Simulation summary

NbV2Zn3 (C2/m, no. 12), same cell size and shape as NbV2Al3
functional: HSE06 hybrid DFT
calculated energy gap: 0.00 eV

BaInP (P3m1, no. 156)
functional: HSE06 hybrid DFT
calculated energy gap: 0.80 eV